Calculated properties

We ran Boltzmann equation in PET-MAD, on a structure that the potential relaxed and DFT didn't on ZnIn3SnP5 in C222, #21 (temperature: 300) and found that its average lattice thermal conductivity at 300 K from the Boltzmann transport equation with a machine-learned potential is 28.59 W/(m·K), its largest principal value of the lattice thermal conductivity tensor at 300 K (machine learning interatomic potential, phonon BTE) is 31.07 W/(m·K), its LTC in the most thermally resistive direction at 300 K from the phonon Boltzmann equation with MLIP force constants is 25.56 W/(m·K), its ratio of maximum to minimum directional lattice thermal conductivity at 300 K from the Boltzmann transport equation with a machine learning interatomic potential is 1.22, its mean lattice contribution to the thermal conductivity at 300 K with all elements monoisotopic (Boltzmann equation, machine-learnt potential) is 30.34 W/(m·K) and its average phonon linewidth-to-frequency ratio at 300 K from the Boltzmann transport equation with a machine-learned interatomic potential is 0.35 %.
When V6CoGa in Pm-3 (spin-orbit: if heavy) is calculated with r²SCAN, the ω_log (r2SCAN, with any SOC correction) is 23.4 meV, the clean-limit λ_L (r2SCAN, SOC-corrected where applicable) is 95 nm, the coherence length ξ of the defect-free superconductor from r2SCAN, with any correction for spin-orbit interaction is 5 nm, the superconducting gap variation across the Fermi surface (r2SCAN, SOC-corrected where applicable) is 25 %, the r2SCAN λ⟨ω²⟩ with spin-orbit correction where applied is 741 meV² and the superconducting thermodynamic critical field B_c at T = 0 K is 495 mT.